* PdPt<sub>2</sub>IrSi<sub>4</sub> in No. 6, V<sub>Si</sub><sup>×</sup> (site 3 of 4), (001) biaxial strain ε = +2% (indexed on the ordered crystal's axes), 32 atoms per cell, elemental reference states: PET-MAD-S 1.6 (machine-learned potential) defect formation enthalpy ΔH<sub>f</sub> 1.9 eV
* Zn<sub>3</sub>Cd<sub>3</sub>S<sub>5</sub>Se in No. 156, V<sub>Cd</sub><sup>×</sup> (site 2 of 3), 36-atom cell, chemical potentials of the pure elements: PET-OMat-S (machine-learned potential) defect formation enthalpy ΔH<sub>f</sub> 3.4 eV
* Mn<sub>2</sub>PAsS<sub>6</sub>, V<sub>S</sub><sup>×</sup> (next to 1 P) in a sheet, 30-atom cell, chemical potentials of the pure elements: DFT (PBE) defect formation enthalpy ΔH<sub>f</sub> 0.7 eV
* Ti<sub>5</sub>Te<sub>4</sub> in No. 87, V<sub>Ti</sub><sup>×</sup> (12-fold site), 27-atom cell, Te-rich growth conditions: DFT (PBE) defect formation enthalpy ΔH<sub>f</sub> 0.2 eV
* ZrTiSe4 in P2/m, neutral Se vacancy (next to 2 Ti and 1 Zr), under +2.4% of biaxial strain in the (100) plane, 24-atom cell, from the pure elements: PBE+D3(BJ) defect formation enthalpy ΔH<sub>f</sub> 2.1 eV
* orthorhombic PdSe<sub>2</sub>, Pd<sub>Se</sub><sup>×</sup>, 24-atom cell, Se-rich growth conditions: rVV10 defect formation enthalpy ΔH<sub>f</sub> 1.5 eV
* Hf4SnGeSi2O16 in P-4m2, neutral O vacancy (site 2 of 4), 24-atom cell, from the pure elements: DFT (PBEsol) (remark: doubtful) defect formation enthalpy ΔH<sub>f</sub> 3.6 eV
* AlNi in No. 166, Ni<sub>Al</sub><sup>×</sup>, +1.6% equibiaxial strain in (0001) ∥ cubic {111}, supercell size: 32 atoms, μ at the Al-rich limit: DFT-LDA (remark: doubtful: it includes the strain energy of another functional's geometry) defect formation enthalpy ΔH<sub>f</sub> 1.6 eV
* Ga<sub>3</sub>InO<sub>6</sub> in No. 8, V<sub>O</sub><sup>×</sup> (site 3 of 6), 30-atom cell, chemical potentials of the pure elements: PBE+D4 (remark: doubtful: it includes the strain energy of another functional's geometry) defect formation enthalpy ΔH<sub>f</sub> 4.2 eV
* GaAlAs2 in P3m1, neutral Ga-on-As antisite (site 6 of 8), 48-atom cell, from the pure elements: r2SCAN meta-GGA defect formation enthalpy ΔH<sub>f</sub> 2.6 eV
* AlInN<sub>2</sub> in No. 156, Al<sub>In</sub><sup>×</sup>, 36-atom cell, chemical potentials of the pure elements: DFT-LDA (remark: doubtful: it includes the strain energy of another functional's geometry) defect formation enthalpy ΔH<sub>f</sub> -3.2 eV
* B3 AlP, V<sub>P</sub><sup>×</sup>, 54-atom cell, P-rich growth conditions: DFT (PBE) defect formation enthalpy ΔH<sub>f</sub> 4.1 eV
* WMoGeSi3 in P4mm, neutral Si-on-Ge antisite, 24-atom cell, from the pure elements: MACE-MPA-0 (machine-learned potential) defect formation enthalpy ΔH<sub>f</sub> -0.6 eV
* GeSi<sub>3</sub> in No. 51, Ge<sub>i</sub><sup>×</sup>, 32-atom cell, Si-rich growth conditions: DFT (PBEsol) (remark: doubtful: a label or description may not fit the structure that was computed) defect formation enthalpy ΔH<sub>f</sub> 3.1 eV
* Ga3Al2NP4 in Cm, neutral Ga interstitial, 30-atom cell, from the pure elements: DFT (PBEsol) defect formation enthalpy ΔH<sub>f</sub> 0.5 eV
* fluorite-type CoSi<sub>2</sub>, H<sub>i</sub><sup>×</sup>, 24-atom cell, Co-rich growth conditions: MACE-MPA-0 (machine-learned potential) defect formation enthalpy ΔH<sub>f</sub> 1.0 eV
* CuOsZr<sub>2</sub> in No. 123, V<sub>Cu</sub><sup>×</sup>, 32-atom cell, chemical potentials of the pure elements: DFT (PBE) defect formation enthalpy ΔH<sub>f</sub> 1.1 eV
* Ge<sub>3</sub>Si<sub>11</sub> in No. 160, V<sub>Ge</sub><sup>×</sup> (next to 4 Ge), 42-atom cell, Ge-rich growth conditions: DFT (PBEsol) defect formation enthalpy ΔH<sub>f</sub> 2.2 eV
* MoHfSe₃Te in No. 156, neutral Te antisite on the Mo site, 24-atom simulation cell, with respect to the elemental phases: DFT (PBE) (remark: doubtful: it includes the strain energy of another functional's geometry) defect formation enthalpy ΔH<sub>f</sub> 4.2 eV
* TiGeO<sub>4</sub> in No. 113, V<sub>Ge</sub><sup>×</sup>, 24-atom cell, chemical potentials of the pure elements: r2SCAN meta-GGA defect formation enthalpy ΔH<sub>f</sub> 11.2 eV
* Ge<sub>3</sub>Sn<sub>2</sub>SiN<sub>8</sub> in No. 6, V<sub>Ge</sub><sup>×</sup> (site 3 of 3), 28-atom cell, chemical potentials of the pure elements: MACE-MPA-0 (machine-learned potential) defect formation enthalpy ΔH<sub>f</sub> 8.3 eV
* SnSiO<sub>4</sub> in No. 113, V<sub>Sn</sub><sup>×</sup>, 24-atom cell, chemical potentials of the pure elements: r2SCAN meta-GGA (remark: doubtful) defect formation enthalpy ΔH<sub>f</sub> 10.6 eV
* AlGa<sub>3</sub>As<sub>4</sub> in No. 38, V<sub>Ga</sub><sup>×</sup> (site 1 of 2), 32-atom cell, chemical potentials of the pure elements: SevenNet-0 (machine-learned potential) defect formation enthalpy ΔH<sub>f</sub> 2.1 eV
* Ni<sub>5</sub>Pt<sub>2</sub>IrSi<sub>8</sub> in No. 6, V<sub>Pt</sub><sup>×</sup> (next to 1 Ir, 2 Ni, 1 Pt and 6 Si), 32-atom cell, chemical potentials of the pure elements: DFT-LDA (remark: doubtful: it includes the strain energy of another functional's geometry) defect formation enthalpy ΔH<sub>f</sub> 2.4 eV